Calculated properties

DFT-r2SCAN predicts that orthorhombic Pt$_{6}$Mg$_{5}$Sc (Cmmm) has a Bader partial charge averaged over Sc sites of 1.68 e, a Bader partial charge averaged over Mg sites of 1.62 e and a Bader partial charge averaged over Pt sites of -1.63 e.

DFT-r2SCAN gives wadeite-type SnK$_{2}$Si$_{3}$O$_{9}$ a theoretical spin-orbit-corrected direct band-gap energy of 5.13 eV.

r2SCAN shifted to the HSE06 gap gives orthorhombic CuSmSrSe$_{2}$S (Cmcm) (remark: 4f levels left out) a theoretical absorption onset energy minus bandgap of 0.71 eV, a lowest photon energy with direct absorption coefficient α$_{dir}$ ≥ 10 μm⁻¹ of 3.48 eV, a direct absorption coefficient at 589 nm of 0.00 per μm and an ideal solar cell efficiency for a 0.5 μm thick absorber with direct absorption only of 9.2 %.

DFT-r2SCAN gives tetragonal AlPtRhNi (I$\bar{4}$m2) (remark: metallic, and in good metals electrons carry most of the heat) a K/μ of 2.49, a longitudinal speed of sound of 5.27 km/s, a transverse acoustic velocity of 2.69 km/s, an average sound velocity of 3.02 km/s, a Debye temperature of 379 K and a glass limit of κ$_{lat}$ of 1.1 W m-1 K-1.